Calculated properties

The etch step (*O)SiF3 + HCl(g) + NH3(g) → *OH + NH3(g) + SiClF3(g) (HCl breaking the last Si-O back bond, with NH3 as the proton's relay; once the site has reacted with 1 HF) on hydroxylated α-quartz SiO2(0001) (9.7 geminal silanols/nm²) (1.44 nm² cell) was studied in r2SCAN+rVV10, where its change in supercell dipole along the outward surface normal, from the pre-reaction surface to the post-reaction surface free of gaseous products equals 0.05 e Å.
The reaction O-H* + HfCl4 → O-HfCl3* + HCl at a full inhibitor layer of butanethiol (bound by BuSH + OH* → C4H9S* + H2O; 4.1 per nm²), less one molecule per cell, on a-MoO3 with 4.1 OH/nm² (Mo native oxide model) (1.46 nm² cell) was studied in rev-vdW-DF2//r2SCAN+rVV10 (remark: not checked against measurements; one patch of a glass that a learned potential made; the separated products may be too high), where its overall reaction energy, separated reactants to separated products equals -0.05 eV.
Within r²SCAN, an O atom (neighbours In at 2.08 Å (which has 5 O), In at 2.21 Å (6 O), In at 2.27 Å (4 O), In at 2.35 Å (6 O); 3.32 Å from the defect) at an O vacancy (charge +1; the missing O was bonded to 3 In; nearest metals In at 2.0 Å, In at 2.1 Å, In at 2.5 Å, In at 3.4 Å and In at 3.7 Å) in glassy In2O3 (remark: not checked against measurements; a learned potential made the glass; this form is never the stable one in HSE06) is found to have a ¹⁷O a_iso of -35.8 MHz, a smallest-magnitude principal value of the ¹⁷O hyperfine tensor of -23.1 MHz, a principal ¹⁷O hyperfine coupling constant of intermediate magnitude of -23.2 MHz and a largest-magnitude principal value of the ¹⁷O hyperfine tensor of -61.0 MHz.
A Te substitutional (Te_{Si}) in diamond cubic Si (charge +1, 1 unpaired electron, no free-carrier scattering, 1e20 defects/cm³) was studied in r2SCAN + T-matrix and Boltzmann transport (remark: this method missed its lab check on dopants that give free carriers; leaves out scattering by the defect's spin or reorientation; sensitive to a small gap between the defect's levels), where its average inverse relaxation time for phonon-defect scattering at 1 THz equals 0.66 ns⁻¹, its average inverse relaxation time for phonon-defect scattering at 1.5 THz equals 5.4 ns⁻¹, its average inverse relaxation time for phonon-defect scattering at 2 THz equals 61 ns⁻¹, its average inverse relaxation time for phonon-defect scattering at 3 THz equals 130 ns⁻¹, its average inverse relaxation time for phonon-defect scattering at 4 THz equals 120 ns⁻¹ and its average inverse relaxation time for phonon-defect scattering at 6 THz equals 120 ns⁻¹.
Within rev-vdW-DF2, the band of the bend of NH bonded to Mo and N (the lower in wavenumber of 2 such; one mode per cell) at the reacting site after the step N-MoF5* + N2H4 → N-MoF4(NHNH2)* + HF (earlier: MoF6 binds at N-H and loses F as HF; one surface proton had also moved) on β-Si3N4(0001) with NH2 and NH coverages of 6.0 and 6.0 nm⁻² (1.5 nm² cell) (remark: such values missed their lab check in r2SCAN+rVV10; the product may have lower forms; less sure, as it couples to atoms that were held) is found to have a harmonic frequency of 667 cm^-1.
Re(0001) was studied in r2SCAN+rVV10, where its WF equals 5.11 eV.
Within LAK on r2SCAN geometries, an O atom (bonded to 2 In and 1 Ga; 2.89 Å from the defect) at an O vacancy (charge +2; the missing O was bonded to 2 In and 1 Zn; nearest metals In at 2.5 Å, Zn at 2.6 Å, In at 2.7 Å, Ga at 3.3 Å and Ga at 3.6 Å) in a-InGaZnO4 at a low density of 4.75 g/cm³ (remark: such values missed their lab check; a learned potential made the glass; the structure isn't a minimum in HSE06; includes a lasting rearrangement of the glass) is found to have a C_Q (e²qQ/h) of ¹⁷O of 6.44 MHz.
Within transition-state theory on rev-vdW-DF2//r2SCAN+rVV10 (no better than guessing on published processes), the initial uptake of tricarbonyl(trimethylenemethane)ruthenium with no inhibitor on bare Ru(0001) versus amorphous Si2N2O with 1.7 NH2, 3.4 OH and 3.4 NH per nm² (precursor at 10 Pa) (remark: this method missed its lab check on sticking probabilities; first steps on ideal surfaces, not a film's selectivity; one patch of a glass that a learned potential made; the limits are for a further step that takes 1 s or no time; the slab has a lower form; this approach missed its lab check on selectivity; uptake on Ru(0001) may be too high) is found to have a lower bound on log10 of the ratio of uptake rates, Ru(0001) to Si2N2O, at 150 °C of 10.3, a lower bound on log10 of the ratio of uptake rates, Ru(0001) to Si2N2O, at 250 °C of 9.3, a lower bound on log10 of the ratio of uptake rates, Ru(0001) to Si2N2O, at 350 °C of 8.5, an upper estimate of log10 of the uptake rate on Ru(0001) relative to Si2N2O at 150 °C of 15.0, an upper estimate of log10 of the uptake rate on Ru(0001) relative to Si2N2O at 250 °C of 14.7 and an upper estimate of log10 of the uptake rate on Ru(0001) relative to Si2N2O at 350 °C of 13.0.
Within RPBE//rev-vdW-DF2, the reaction Ru(CH2CHCHCH2)(PhEt)* → Ru(PhEt)* + CH2CHCHCH2* on Ru(10-11) (PhEt: ethylbenzene) (remark: this method puts whole depositions too far uphill) is found to have a ΔE of reaction with adsorbates at infinite separation of -0.62 eV.
An O atom (bonded to 4 Zn; 2.95 Å from the defect) at an O vacancy holding one H (charge -1; as H on metal; the missing O was bonded to 2 In and 2 Zn; nearest metals In at 1.6 Å, In at 1.9 Å, In at 2.5 Å, Zn at 2.5 Å and Zn at 2.8 Å) in amorphous mixed oxide of indium, gallium and zinc in the atomic proportions 5:1:6 was studied in HSE06 on r2SCAN geometries (remark: such values missed their lab check; a learned potential made the glass; it may ionize in a larger cell; metals trap two of the electrons, and in HSE06 such forms are almost never as stable as charge +1; includes a lasting rearrangement of the glass), where its C_Q (e²qQ/h) of ¹⁷O equals -3.86 MHz.
The reaction HfCp(OMe)3 → Hf(OMe)3* + C5H5* (HfCp(OMe)3 = (cyclopentadienyl)trimethoxohafnium) on bare Mo(110) slab (1.12 nm² cell, gas at 10 Pa) was studied in transition-state theory on optB88-vdW//r2SCAN+rVV10 (remark: r2SCAN+rVV10 missed its lab check on sticking probabilities; crowded by its periodic images; from a constrained structure, not a true saddle; the product can fall back, so it assumes a further step that takes 1 s; with estimated vibrations), where its log10 of the site-normalized net reaction rate in s⁻¹ at 150 °C, with competing channels neglected equals 2.1, its log10 of the site-normalized net reaction rate in s⁻¹ at 250 °C, with competing channels neglected equals 2.7, its log10 of the site-normalized net reaction rate in s⁻¹ at 350 °C, with competing channels neglected equals 2.2 and its log10 of the site-normalized net reaction rate in s⁻¹ at 450 °C, with competing channels neglected equals 1.8.
the gas-phase dissociative electron attachment e⁻ + SiCl3(dmp) → SiCl2(dmp) + Cl⁻ (dmp: 3-dimethylaminopropyl) was studied in ωB97M-V//ωB97X-D3(BJ) (remark: not checked against measurements), where its minimum energy thermochemically required for the reaction at 0 K equals 1.02 eV.
Within r2SCAN+rVV10, a Pbcn Hf0.5Zr0.5O2 (001) slab in vacuum (4 cation layers) (indexed on a 5.0 × 5.7 × 5.2 Å cell, Hf and Zr in alternate planes, bare) (remark: this method missed its lab check) is found to have a cation interlayer relaxation Δd_1,2 vs. bulk (counted from the surface inward, top and bottom averaged) of -2.0 % and a cation interlayer relaxation Δd_2,3 vs. bulk (counted from the surface inward, top and bottom averaged) of 2.4 %.
Within r2SCAN+rVV10, a Rh adatom on bare AlN(10-10) (remark: this method missed its lab check on metal adatoms) is found to have an adsorption energy referenced to the isolated gas-phase atom (negative if bound) of -3.366 eV.
A Zn atom (bonded to 4 O; 2.03 Å from the defect) at an O vacancy (charge 0; the missing O was bonded to 1 In, 1 Ga and 1 Zn; nearest metals Ga at 1.4 Å, Zn at 2.0 Å, In at 2.0 Å, In at 3.3 Å and Zn at 3.4 Å) in amorphous mixed oxide of indium, gallium and zinc in the atomic proportions 2:3:1 was studied in LAK on r2SCAN geometries (remark: such values missed their lab check; a learned potential made the glass; the sign means little, as η is near 1), where its nuclear quadrupole coupling constant C_Q of ⁶⁷Zn equals -18.0 MHz.
Within ωB97M-V/SMD//B3LYP-D4, the aqueous oxidation of the Ge-Ge bond of GeH3-GeH3 (a cluster model of germanium) by peracetic acid (3 further explicit waters, etchant at 1 mol/L, one-step oxidation) (remark: this method missed its lab check; probably too high, as this functional overestimates saddles with a long O-O bond) is found to have an electronic energy of the transition state relative to the separated reactants (2 Ge-O bonds form, Ge-Ge breaks and O-O breaks) of 110.5 kJ/mol.